| Formula | Space group | Case | Theory | Remark | ρ(300 K) [micro-ohm cm] |
|---|---|---|---|---|---|
| Ti4InSnC2 | P-6m2 | on the lattice of Ti4InAlC2 | GGA-PBEsol | - | 16 |
| TiMo2Sb | #40 | - | GGA-PBEsol | - | 38 |
| MgTiRu2 | P4/mmm | on the lattice of MgVRu2 | GGA-PBEsol | - | 15 |
| CuGeTe | Pmn21 | - | GGA-PBEsol | - | 31 |
| IrAl3 | #223 | - | r²SCAN | - | 28 |
| ZrZn3 | #194 | - | r²SCAN | - | 33 |
| BaIrNiZn | #160 | - | GGA-PBEsol | - | 34 |
| SrTiPt | P4/nmm | - | GGA-PBEsol | - | 30 |
| Zr2AuCd | #99 | - | GGA-PBEsol | - | 27 |
| W2IrNi | Pmm2 | - | r²SCAN | - | 17 |
| D022 VNi3 | #139 | - | GGA-PBEsol | - | 14 |
| TaV2Ge6 | #21 | in the unit cell of TaNb2Ge6 | GGA-PBEsol | - | 83 |
| NbNiB | P-62m | - | r²SCAN | doubtful | 100 |
| Zr4GaSnN2 | #187 | - | GGA-PBEsol | - | 29 |
| Sc2PdRh | #123 | - | r²SCAN | - | 9 |
| CaNi2Al | #166 | in the unit cell of CaNi2Ga | GGA-PBEsol | - | 10 |